First-principles data

crystal	system	functional	Si-Si distance at the transition state (a bond that the reaction forms, shorter of two) [Å]	Si-Si distance at the transition state (a bond that the reaction forms, longer of two) [Å]	Si-Si distance at the transition state (a bond that the reaction breaks, shorter of two) [Å]	Si-Si distance at the transition state (a bond that the reaction breaks, longer of two) [Å]	lower bound on ν_imag of the transition state [cm⁻¹]
Si(110), with one H on each top Si atom	reaction Si3H8 → SiH2(SiH3)* + SiH3* (opening one of the surface's Si-Si bonds), 1.25 nm² cell	r2SCAN+rVV10	2.49	2.74	2.41	2.93	350